Simulation summary

Q: What does DD-RSH-CAM give for CdSnSSe in P63mc, no. 186?
A: The calculated smallest valence-to-conduction band gap at the same k-point is 1.060 eV and the median optical transition energy is 4.497 eV.

Q: What does DFT-HSE06 give for Cd5Zn2Te7 in R3m, no. 160?
A: The calculated smallest valence-to-conduction band gap at the same k-point is 1.560 eV.